DFT results

a-InGaZnO4, Zn atom (bonded to 4 O; 3.34 Å from the defect) at interstitial H (charge -1; as a hydroxyl; nearest metals Ga at 2.2 Å, Zn at 2.3 Å, Ga at 2.7 Å, Ga at 2.7 Å and In at 3.0 Å) by r²SCAN (remark: such values missed their lab check; a learned potential made the glass; metals trap two of the electrons, and in HSE06 such forms are almost never as stable as charge +1) => quadrupole coupling C_Q of ⁶⁷Zn -15.3 MHz, field-gradient asymmetry η 0.27
non-crystalline In–Ga–Zn oxide with [In]:[Ga]:[Zn] = 4:2:3, Zn atom (bonded to 4 O; 2.51 Å from the defect) at interstitial H (charge +1; as a hydroxyl; nearest metals Zn at 2.5 Å, Zn at 2.7 Å, Zn at 2.8 Å, In at 2.9 Å and Ga at 3.6 Å) by HSE06 on r2SCAN geometries (remark: such values missed their lab check; a learned potential made the glass) => quadrupole coupling C_Q of ⁶⁷Zn 25.9 MHz